Crystal	Symmetry	System	Functional	Remark	Result
aluminum nitride (AlN)	-	Mg_Al–V_N pair, global-minimum configuration found for each charge state	HSE	not checked against measurements	trace of the relaxation volume tensor for q = +1, EF at the VBM 6.7 Å3; relaxation volume (charge state +1, electron reservoir at the CBM) 13.7 Å3; biaxial strain coefficient of the formation energy ((001) plane, tensile strain positive) in charge state +1, Fermi energy at the valence-band maximum -60 meV/%; dE_f/dε for uniaxial stress ∥ [100] (ε > 0 in tension, q = +1, EF = E_VBM, min. over orientations) -27 meV/%; maximum strain derivative of the defect formation energy over orientations, uniaxial tension along [100], charge state +1, Fermi level at the VBM -18 meV/%
3C-silicon carbide	-	C_Si–O_C pair, global-minimum configuration found for each charge state	r²SCAN	not checked against measurements	trace of the relaxation volume tensor for q = +1, EF at the VBM -8.1 Å3; relaxation volume (charge state +1, electron reservoir at the CBM) -8.5 Å3; biaxial strain coefficient of the formation energy ((001) plane, tensile strain positive) in charge state +1, Fermi energy at the valence-band maximum 155 meV/%; dE_f/dε for uniaxial stress ∥ [110] (ε > 0 in tension, q = +1, EF = E_VBM, min. over orientations) -5 meV/%; maximum strain derivative of the defect formation energy over orientations, uniaxial tension along [110], charge state +1, Fermi level at the VBM 169 meV/%
wurtzite BeO	P63mc	vacancy of Be, in its lowest form at each charge	HSE	not checked against measurements	trace of the relaxation volume tensor for q = -2, EF at the VBM 5.5 Å3; relaxation volume (charge state -2, electron reservoir at the CBM) -10.5 Å3; biaxial strain coefficient of the formation energy ((001) plane, tensile strain positive) in charge state -2, Fermi energy at the valence-band maximum -250 meV/%; strain sensitivity of the charged-state formation energy at the VBM, q = -2, uniaxial tensile stress along [100], signed per unit tensile strain -94 meV/%
monoclinic HfO2	P21/c	interstitial Ru, in its lowest form at each charge	HSE	not checked against measurements	V_rel (q = 0) 10.0 Å3; slope of the defect formation energy versus biaxial strain in the (001) plane (tensile positive) for charge state 0 -246 meV/%; strain derivative of the defect formation energy under uniaxial tension along [100], charge state 0 -180 meV/%
B20 cobalt monosilicide	-	Ta_Co center	r²SCAN	not checked against measurements	relaxation volume ΔV_rel 14.6 Å3; m_loc (solute) 0.6 μ_B; ΔM_tot (defective minus pristine cell) 4.3 μ_B; dE_f/dε for biaxial strain in the (001) plane, tension positive -278 meV/%; strain derivative of the defect formation energy under uniaxial tension along [100] -100 meV/%
quartz (silica)	P3_221, trigonal	F_O–P_Si pair, global-minimum configuration found for each charge state	DD-r2SCAN	not checked against measurements	trace of the relaxation volume tensor for q = -2, EF at the VBM 6.3 Å3; relaxation volume (charge state -2, electron reservoir at the CBM) -35.1 Å3; biaxial strain coefficient of the formation energy ((001) plane, tensile strain positive) in charge state -2, Fermi energy at the valence-band maximum -77 meV/%; dE_f/dε for uniaxial stress ∥ [100] (ε > 0 in tension, q = -2, EF = E_VBM, min. over orientations) -73 meV/%; maximum strain derivative of the defect formation energy over orientations, uniaxial tension along [100], charge state -2, Fermi level at the VBM -3 meV/%
beta-silicon nitride	-	Os_Si center, global-minimum configuration found for each charge state	HSE	not checked against measurements	trace of the relaxation volume tensor for q = +1, EF at the VBM 6.6 Å3; relaxation volume (charge state +1, electron reservoir at the CBM) 8.8 Å3
L12 scandium trialuminide	-	Ge_Sc center	r²SCAN	not checked against measurements	relaxation volume ΔV_rel 1.6 Å3; dE_f/dε for biaxial strain in the (001) plane, tension positive -15 meV/%; strain derivative of the defect formation energy under uniaxial tension along [100] -6 meV/%
zircon-type hafnium silicate	-	P_Si–V_O pair, global-minimum configuration found for each charge state	DD-r2SCAN	not checked against measurements	trace of the relaxation volume tensor for q = -1, EF at the VBM 1.2 Å3; relaxation volume (charge state -1, electron reservoir at the CBM) -2.7 Å3; biaxial strain coefficient of the formation energy ((001) plane, tensile strain positive) in charge state -1, Fermi energy at the valence-band maximum -6 meV/%; dE_f/dε for uniaxial stress ∥ [100] (ε > 0 in tension, q = -1, EF = E_VBM, min. over orientations) -3 meV/%; maximum strain derivative of the defect formation energy over orientations, uniaxial tension along [100], charge state -1, Fermi level at the VBM -2 meV/%
silicon (Si)	-	Sc_i center, global-minimum configuration found for each charge state	r²SCAN	the spin is unsure	trace of the relaxation volume tensor for q = +1, EF at the VBM 13.9 Å3; relaxation volume (charge state +1, electron reservoir at the CBM) 11.1 Å3; biaxial strain coefficient of the formation energy ((001) plane, tensile strain positive) in charge state +1, Fermi energy at the valence-band maximum -107 meV/%; dE_f/dε for uniaxial stress ∥ [110] (ε > 0 in tension, q = +1, EF = E_VBM, min. over orientations) -56 meV/%; maximum strain derivative of the defect formation energy over orientations, uniaxial tension along [110], charge state +1, Fermi level at the VBM -44 meV/%
alpha-alumina	R-3c, rhombohedral	P_Al center, global-minimum configuration found for each charge state	DD-r2SCAN	not checked against measurements	V_rel (q = 0) 7.4 Å3; slope of the defect formation energy versus biaxial strain in the (001) plane (tensile positive) for charge state 0 -77 meV/%; strain derivative of the defect formation energy under uniaxial tension along [100], charge state 0 -27 meV/%
HfZrO4	Pc	vacancy of O next to a vacancy of Zr, an ordered alloy, in its lowest form at each charge	DD-r2SCAN	not checked against measurements	trace of the relaxation volume tensor for q = -2, EF at the VBM 5.7 Å3; relaxation volume (charge state -2, electron reservoir at the CBM) 1.3 Å3; biaxial strain coefficient of the formation energy ((001) plane, tensile strain positive) in charge state -2, Fermi energy at the valence-band maximum 5 meV/%; strain sensitivity of the charged-state formation energy at the VBM, q = -2, uniaxial tensile stress along [100], signed per unit tensile strain 29 meV/%